First-principles data

When the B_Mg–N_O center in periclase (magnesium monoxide) (charge -2, C4v symmetry, local vibrational mode: the only one, mainly a stretch of B-N) is calculated with DFT-r2SCAN (remark: its lab check passed, but had no case like this), the harmonic wavenumber is 1430 cm-1, the harmonic wavenumber (¹⁵N in place of ¹⁴N at the defect's N) is 1405 cm-1 and the harmonic wavenumber (¹⁰B in place of ¹¹B at the defect's B) is 1463 cm-1.
When the band of the umbrella of CH3 bonded to Si (3 modes per cell) at the reacting site after the step O-H* + SiMe3(NMe2) → O-SiMe3* + HNMe2 on hydroxyl-covered monoclinic ZrO2(001) with 7.5 bridged OH groups per nm² (1.1 nm² cell) is calculated with rev-vdW-DF2 (remark: such values missed their lab check in r2SCAN+rVV10; the product may have lower forms), the harmonic wavenumber (intensity-weighted mean) is 1227 cm-1.
When the band of the bend of OH bonded to Si (mixed with the Si-O stretch of OH bonded to Si; motion of the slab's own bonds; one mode per cell) at the reacting site after the step O-H* + Hf(NMe2)4 → O-Hf(NMe2)3* + HNMe2 on Si0.5Ge0.5(100), with OH on each dimer's Si and H on its Ge, on alternate sides of the row (1.2 nm² cell) is calculated with rev-vdW-DF2 (remark: one random arrangement of the alloy; the product may have lower forms), the harmonic wavenumber is 859 cm-1.
When the band of the bend of OH bonded to Ga and In (the higher in wavenumber of 2 such; one mode per cell) at the reacting site after the step O-GaMe2* + H2O → O-GaMe(OH)* + CH4 (earlier: GaMe3 binds at O-H and loses Me as CH4) on OH-terminated amorphous InGaZnO4 (6.9 OH nm⁻²) (1.2 nm² cell) is calculated with rev-vdW-DF2 (remark: such values missed their lab check in r2SCAN+rVV10; one small patch, and a learned potential made the glass; the product may have lower forms), the harmonic wavenumber is 1010 cm-1.
We ran r2SCAN+rVV10 on the band of the bend of OH bonded to Hf and Si (mixed with the torsion of OH bonded to B; the lower in wavenumber of 2 such; one mode per cell) at the reacting site after the step B-O-H* + Hf(NMe2)4 → B-O-Hf(NMe2)3* + HNMe2 (earlier: BCl3 binds at O-H and loses Cl as HCl, then H2O replaces the grafted group's Cl with OH, releasing HCl (twice)) on α-cristobalite SiO2(101) with 4.9 single silanols per nm² (1.6 nm² cell) (remark: such values missed their lab check in r2SCAN+rVV10; the product may have lower forms; less sure, as it couples to atoms that were held) and found that its harmonic wavenumber is 519 cm-1.
When a gain peak (mostly the bend of CH bonded to two C and Ru; the higher in wavenumber of 2 such) in the infrared difference spectrum (after less before, reacting groups only, field normal to the surface, 20 cm-1 line width) of the step Ru(EtCp)2 → C14H17Ru* + H* (Ru(EtCp)2 dissociates at a C-H bond of an ethyl's CH3) on Ir(111) surface with a (2×2) overlayer of O in fcc hollows at 0.25 ML coverage (1.0 nm² cell) is calculated with r2SCAN+rVV10 (remark: such values missed their lab check in r2SCAN+rVV10; the product may have lower forms), the harmonic wavenumber is 1055 cm-1.
We ran DFT-PBEsol on the band of the Si-H stretch of SiH3 bonded to Si (one mode per cell) at the reacting site after the step Si2H6(g) → Si2H5* + H* (at two neighbouring top atoms (bare Si and bare Si)) on H/Si(111) (H-capped everywhere but the reacting site) (1.2 nm² cell) (remark: the product may have lower forms) and found that its harmonic wavenumber is 2151 cm-1.
When the band of the scissor of SH2 bonded to Zn (the higher in wavenumber of 2 such; one mode per cell) at the reacting site after the step S-H* + SiMe3(NMe2) → S-SiMe3* + HNMe2 on one-third dissociated H2S monolayer on zinc-blende ZnS(110) (one molecule per surface Zn, fragments SH and H) (1.2 nm² cell) is calculated with rev-vdW-DF2 (remark: the product may have lower forms), the harmonic wavenumber is 1138 cm-1.